compound, symmetry, case, method, ⁷Li A-tensor eigenvalue with the smallest absolute value [MHz], ⁷Li A-tensor eigenvalue with the second-largest absolute value [MHz], largest-magnitude principal value of the ⁷Li hyperfine tensor [MHz]
β-Ga2O3, No. 12, "lithium-tin pair (Li_Ga–Sn_Ga), charge 0, spin 1/2, on the Ga site with 6 O at a mean 2.00 Å and the Ga site with 6 O at a mean 2.00 Å, about C1 symmetry, nucleus: Li with 6 O at 1.97 to 2.16 Å, part of the defect, 2.15 Å from the atom with the most spin", HSE06, 3.53, -3.77, -4.32
α-GaN, -, "germanium-lithium pair (Ge_Ga–Li_Ga), charge +1, spin 1, about C1 symmetry, nucleus: Li with 4 N at 1.92 to 2.33 Å, part of the defect, 2.33 Å from the atom with the most spin", HSE06, -0.34, -1.79, -5.78